CdHgSSe [P3m1], (11-20) surface, 10.6 Å film by hybrid DFT (HSE06) → CBM depth below vacuum 4.30 eV
RbTlS [P3m1, no. 156], (11-20) surface, 10.7 Å slab by r²SCAN+D3(BJ)-ATM → CBM depth below vacuum 2.00 eV
Ag<sub>2</sub>GeS<sub>3</sub> [Imm2, no. 44], (100) surface, 3.8 Å slab by hybrid DFT (HSE06) → CBM depth below vacuum 3.27 eV
KUF6 [R-3], (11-20) surface, 3.8 Å film by hybrid DFT (HSE06) → CBM depth below vacuum 4.02 eV
alpha-Li<sub>2</sub>IrO<sub>3</sub>, (010) surface, 12.6 Å slab by DFT (r2SCAN) → CBM depth below vacuum 5.29 eV
Ga2AlN2As [Imm2], (100) surface, 3.4 Å film by hybrid DFT (HSE06) → CBM depth below vacuum 3.38 eV
ZnSe [R3m, no. 160], (11-20) surface, 9.9 Å slab by mBEEF → CBM depth below vacuum 3.71 eV; vs observed: ZnSe (cubic, F-43m): electron affinity 4.09 eV
HfGeO<sub>4</sub> [P4/nbm, no. 125], (100) surface, 7.6 Å slab by DFT (r2SCAN) → CBM depth below vacuum 3.67 eV
Ga<sub>2</sub>Te<sub>5</sub>, nanosheet by r²SCAN+D4 → CBM depth below vacuum 4.04 eV
Ca<sub>2</sub>Hf<sub>3</sub>O<sub>8</sub> [C2/m, no. 12], (110) surface, 16.4 Å slab by DFT (LDA) → CBM depth below vacuum 2.53 eV
Zn<sub>2</sub>OSe [I-42d, no. 122], (110) surface, 5.4 Å slab by SG4 → CBM depth below vacuum 4.02 eV
Ba<sub>3</sub>Lu<sub>2</sub>O<sub>6</sub> [I4/mmm, no. 139], (101) surface, 4.2 Å slab by HISS+SOC → CBM depth below vacuum 1.17 eV